Calculated properties

A Li dopant on a Pd site (site 1 of 5) in tetragonal NbPd14Zn (space group P4/mmm, tetragonal) (1 of 28 replaced) was studied in DFT (r2SCAN) (remark: doubtful: the average over energy may be far from the value at the Fermi level itself, and can even change the other way), where its mean density of states in a window of roughly ±0.4 eV centred on EF equals 0.896 states/eV per atom.